DFT-r2SCAN run on F6InNa3 (R-3) finished: m_e* in the ab plane = 0.65 m_0, c-axis electron effective mass = 0.60 m_0
DFT-r2SCAN run on N4PuU3 (Cmmm) finished: formation energy from the elements = -1.53 eV per atom
r²SCAN+rVV10 run on AuBr2Cs (R-3m) finished: density-of-states mass of conduction electrons = 0.70 m_0, effective density of states in the conduction band at 300 K = 1.5e+19 per cm³, E_CB2 − E_CB1 = 2.56 eV, m_h* = 2.3 m_0, valence band DOS mass = 4.7 m_0, valence-band effective DOS at 300 K = 2.5e+20 per cm³
DFT-HSE06 run on CaTeS2Br (P21/m) finished: theoretical band gap = 0.00 eV
DFT-r2SCAN run on Al2MgPt2Y (P-3m1) finished: λ_dip (reflectance) = 480 nm, R at the reflectance dip = 36 %
DFT-HSE06 run on Br12Cs4InSb (P4/mmm) finished: theoretical band gap = 0.96 eV
DFT-r2SCAN run on Ir3Y3Zn (Cmcm) finished: volume = 20.5 Å^3/atom
r²SCAN+rVV10 run on BaMgPRu (P4/nmm) (remark: elastically unstable) finished: density = 4.69 g/cm3
DFT-r2SCAN run on InNi2Sc2 (P4/mbm) finished: volume = 16.9 Å^3/atom
r²SCAN+rVV10 run on Na3NpTe6Ti2 (C2/m) finished: magnitude of the Np spin magnetic moment with spin-orbit coupling = 3.60 μB, magnitude of the Ti spin magnetic moment with spin-orbit coupling = 1.02 μB, total spin magnetic moment with spin-orbit coupling = 5.89 μB per formula unit
DFT-r2SCAN run on ScMgGaSn (Pmmm) finished: maximum ρλ over the transport axes = 13.2 ×10⁻¹⁶ Ω m²
r²SCAN+rVV10 run on Ac4P5Th (I4/m) finished: D(E_F) = 0.23 per eV per atom
r²SCAN shifted to the HSE06 gap run on BaGe4LuN7 (P6_3mc) finished: static index of refraction (electronic only) = 2.27, high-frequency relative permittivity = 5.15, optical constant n at 589 nm = 2.34, long-wavelength birefringence = 0.019, birefringence at a wavelength of 589 nm = 0.025, Abbe number (ν_d) = 24
r²SCAN+rVV10 run on AgCuZnSnSe4 (I-4) finished: m_e* in the ab plane = 0.054 m_0, c-axis electron effective mass = 0.044 m_0
DFT-r2SCAN run on Ga3Rh2 (P-3m1) finished: volume = 15.4 Å^3/atom
r²SCAN+rVV10 shifted to the HSE06 gap run on Ba2MnSe2Te (Pnma) finished: index of refraction along a at a wavelength of 589 nm = 2.56, refractive index along the b axis at 589 nm = 2.65, RI at 589 nm (along c) = 2.57
DFT-r2SCAN run on Ga4RuSc5 (P4/mmm) finished: ⟨q_Bader⟩(Sc) = 1.42 e, ⟨q_Bader⟩(Ru) = -1.76 e, ⟨q_Bader⟩(Ga) = -1.33 e
DFT-r2SCAN run on AuCu2Zn2 (C2/m) finished: nearest-neighbour Cu–Zn distance = 2.59 Å, nearest-neighbour Au–Zn distance = 2.64 Å
DFT-r2SCAN run on Sr2Cu3Ga5 (Ibam) finished: ε_2 at 0.5 eV excluding the intraband (Drude) term = 84, ε_2 at 0.75 eV excluding the intraband (Drude) term = 34, ε_2 at 1 eV excluding the intraband (Drude) term = 32, ε_2 at 1.25 eV excluding the intraband (Drude) term = 26, ε_2 at 1.5 eV excluding the intraband (Drude) term = 22, ε_2 at 2 eV excluding the intraband (Drude) term = 16
r²SCAN + spin-orbit coupling run on FLaPo (P6_3/mmc) finished: spin splitting ΔE_VB = 0.00 meV, valence-band spin-splitting constant = 0.00 eV Å, energy separation of the spin-split conduction bands = 0.00 meV, conduction-band spin-splitting constant α = 0.00 eV Å
DFT-r2SCAN run on Hf6CoSb2 (P-62m) (remark: metallic, and in good metals electrons carry most of the heat) finished: Pugh's ratio B/G = 1.70, longitudinal acoustic velocity = 4.38 km s⁻¹, speed of sound (transverse waves) = 2.52 km s⁻¹, Debye-averaged speed of sound = 2.79 km s⁻¹, Debye temperature θ_D = 304 K, minimal lattice thermal conductivity (k_min) = 0.70 W m⁻¹ K⁻¹
DFT-r2SCAN run on BCaY (Cmcm) finished: occupation n_4d per Y atom = 2.0, barycentre of the filled part of the Y 4d band referenced to the Fermi energy = -1.76 eV, occupation n_2p per B atom = 2.5, barycentre of the filled part of the B 2p band referenced to the Fermi energy = -3.23 eV
DFT-HSE06 run on B2O6PaRb (C2/c) finished: theoretical band gap = 5.16 eV
DFT-r2SCAN run on PrNi (Cmcm) finished: V_zz(Ni) = 3.12 ×10²¹ V/m², Ni quadrupolar asymmetry parameter η_Q = 0.79, magnitude of C_Q(Ni) = 12.2 MHz, frequency of the uppermost Ni NQR line = 6.71 MHz